Simulation summary

According to DFT (PBE), Li at the Zn position (LiZn) in Mg$_{2}$ZnO$_{3}$ [C2/c] (1 in 6) has a substitution energy E$_{sub}$ of 0.00 eV.

According to PET-OMAD-S (machine-learned potential), Ga$_{4}$AlAs$_{5}$ [Imm2] has a G$_{VRH}$ of 36.92 GPa, an E$_{VRH}$ of 92.96 GPa, a Poisson's ratio (Voigt–Reuss–Hill average) of 0.259, a Vickers hardness (empirical model) of 5.575 GPa, a longitudinal acoustic velocity (polycrystalline average) of 4.782 km s⁻¹ and an isotropic aggregate V$_{S}$ of 2.727 km s⁻¹.

At the DFT (PBEsol) level, Zr$_{2}$TiNb$_{3}$ [P$\bar{6}$m2] shows a calculated E$_{g}$ of 0.00 eV.

At the rSCAN level, HfTiVN$_{3}$ [P$\bar{3}$m1] shows a DOS near E$_{F}$ (about ±0.4 eV) of 0.525 states/eV per atom.

At the rev-vdW-DF2 level, a 2D sheet of MoSSe [P$\bar{3}$m1] (1 layer) (remark: doubtful: it includes the strain energy of another functional's geometry) shows an E$_{f}$ of -0.78 eV per atom.

At the r2SCAN meta-GGA level, Na$_{3}$BSeS$_{2}$ [C2/c] shows a mean S NN distance of 1.820 Å and a mean Se NN distance of 2.024 Å.

According to r2SCAN meta-GGA, fcc Ir (110) (16.3 Å film) has a specific surface energy of 3.07 J m-2.

At the DFT (PBEsol) level, TbYAl$_{8}$ [Imm2] shows an E$_{f}$ of -0.36 eV per atom.

At the PET-OMAD-S (machine-learned potential) level, CaF2-type CoSi$_{2}$ (110) (7.5 Å film) shows a specific surface energy of 1.94 J m-2.

At the DFT (PBE) level, TiFe [Pm$\bar{3}$m] shows a DOS near E$_{F}$ (about ±0.2 eV) of 0.295 states/eV per atom and an average Fermi velocity of 4.696 10⁵ m/s.

According to PBE+D3(BJ), a neutral vacant O site (VO) (site 2 of 2) in Mg$_{2}$GeSiO$_{6}$ [R3] (40-atom cell, from the pure elements) (remark: doubtful: it includes the strain energy of another functional's geometry) has a formation enthalpy of 5.94 eV.

At the MACE-MPA-0 (machine-learned potential) level, a neutral vacant Mo site (VMo) in TaMoS$_{4}$ [P$\bar{6}$m2] (under +1% of biaxial strain in the (0001) plane, 24-atom cell, from the pure elements) (remark: doubtful: it includes the strain energy of another functional's geometry) shows a formation enthalpy of 5.21 eV.